First-principles data

At the hybrid DFT (HSE06) level, an O vacancy near the SiO2/polar-GaN interfaces (SiO2/GaN interface #1 (Ga-polar, (0001)), 2.5 Å on the amorphous SiO2 side, bonded to 2 Si) (remark: one site in one model; shallow levels aren't counted; a lower state of another sort isn't counted; the defect moves or rebonds away from this site; a charge may be bound only by the small cell) shows a lowest-energy charge state with the Fermi level at the GaN valence band edge of 2 e and an equilibrium charge state with E_F at the conduction band edge of GaN of 0.00 e.